Formula  Space group  Functional  E_f [eV/atom]
Nd2CuGa3  Imm2  r2SCAN meta-GGA  -0.65
V3Ni9Cu4  P21/m  r2SCAN meta-GGA  -0.14
BiAu17Al18S36  Amm2  B3LYP  -0.90
NaLiMg4Al10Te20  I-4  r2SCAN+rVV10  -0.70